Simulation summary

According to DFT-PBEsol, the band of the bend of OH bonded to Ta (mixed with the antisymmetric Ta-O stretch of OH bonded to Ta; the 3rd highest in wavenumber of 3 such; one mode per cell) at the reacting site before the step Ta-O-H* + HfCl4 → Ta-O-HfCl3* + HCl (earlier: TaCl5 binds at O-H and loses Cl as HCl, then H2O replaces the grafted group's Cl with OH, releasing HCl (four times)) on SiO₂(101) (α-cristobalite, 4.9 single silanols/nm²) (cell area 1.6 nm²) (remark: such values missed their lab check in r2SCAN+rVV10) has a vibrational frequency in the harmonic approximation of 524 1/cm.
According to rev-vdW-DF2, the band of the skeletal bend at C bonded to O, two Ru and W (the 2nd highest in wavenumber of 3 such; one mode per cell) at the reacting site before the step W(CO)5* → W(CO)4* + CO* (earlier: W(CO)6 dissociates at its bond to CO) on bare ruthenium (0001) substrate (cell area 1.0 nm²) (remark: such values missed their lab check in r2SCAN+rVV10) has a vibrational frequency in the harmonic approximation of 381 1/cm.
At the DFT-PBEsol level, the band of the bend of OH bonded to two Hf (the 2nd highest in wavenumber of 4 such; one mode per cell) at the reacting site before the step O-H* + O-MoO2Cl* → (O)2MoO2* + HCl (earlier: MoO2Cl2 binds at O-H and loses Cl as HCl) on hydroxylated monoclinic HfO2(-111), with 2.3 terminal OH and 2.3 bridging OH per nm² (1.3 nm² cell) (remark: such values missed their lab check in r2SCAN+rVV10; other bonds also changed, which the equation doesn't show) shows a vibrational frequency in the harmonic approximation of 887 1/cm.
According to r2SCAN+rVV10, the band of the bend of CH bonded to two C (mixed with the C-C stretch of CH bonded to two C; bend of CH bonded to two C and Ru; the 3rd highest in wavenumber of 6 such; one mode per cell) at the reacting site after the step RuCp2 → Ru(C5H5)* + C5H5* on bare aluminum (111) substrate (cell area 1.1 nm²) (remark: such values missed their lab check in r2SCAN+rVV10; the product may have lower forms) has a vibrational frequency in the harmonic approximation of 1077 1/cm.
According to rev-vdW-DF2, the band of the C-C stretch of CH bonded to two C and Ru (mixed with the bend of CH bonded to two C and Ru; C-C stretch of CH2 bonded to two C; the highest in wavenumber of 4 such; one mode per cell) at the reacting site after the step Ru(EtCp)2 → C14H17Ru* + H* (Ru(EtCp)2 dissociates at a C-H bond of an ethyl's CH3) on Ir(111) with a (2×2) O adlayer at quarter-monolayer coverage in fcc hollows (cell area 1.0 nm²) (remark: such values missed their lab check in r2SCAN+rVV10; the product may have lower forms) has a vibrational frequency in the harmonic approximation of 1454 1/cm.
At the rev-vdW-DF2 level, the band of the rock of CH3 bonded to N (mixed with the antisymmetric N-C stretch of CH3 bonded to N; the 4th highest in wavenumber of 4 such; one mode per cell) at the reacting site before the step NMe2* + H* → HNMe2 (earlier: HNMe2 dissociates at a bond to H) on bare Mo(110) (1.1 nm² cell) (remark: such values missed their lab check in r2SCAN+rVV10) shows a vibrational frequency in the harmonic approximation of 995 1/cm.
At the HSE06 at r2SCAN's lattice level, a complex of a N interstitial and C-site N in 4H-SiC (4H polytype, charge +1, Cs symmetry, local vibrational mode: the highest of 5, mainly a stretch of C-N) shows a vibrational frequency in the harmonic approximation of 1343 1/cm.
According to rev-vdW-DF2, the band of the N-C stretch of CH3 bonded to N (mixed with the N-C stretch of CH2 bonded to C and N; the higher in wavenumber of 2 such; 3 modes per cell) at the reacting site after the step O-H* + Hf(NEtMe)4 → O-Hf(NEtMe)3* + HNEtMe on Ge(100)-(2×1), with one OH and one H on each dimer, and every OH on the same side of the row (1.3 nm² cell) (remark: the product may have lower forms) has an intensity-weighted mean harmonic frequency of 1122 1/cm.